At the DFT-r2SCAN level, AlGa$_{2}$InAs$_{4}$ [P-4m2] (-3.6% [100] uniaxial strain) (remark: doubtful) shows a mean electron mass of 0.07 m_e.
According to DFT-PBEsol, NbSi$_{2}$CGe$_{2}$ [P3m1] has a density of 5.493 g/cm³, a mean distance to the nearest neighbour of 2.189 Å, a lattice constant a of 3.084 Å, a lattice constant c of 11.24 Å and a mean distance from the Nb site to its 10 nearest neighbours of 2.911 Å.
According to rev-vdW-DF2, CuCl2 [Pnnm] has a net moment of 0.3 μB/atom.
At the DFT-PBE level, MnRbCsH$_{6}$ [F-43m] shows a net moment of 0.3 μB/atom.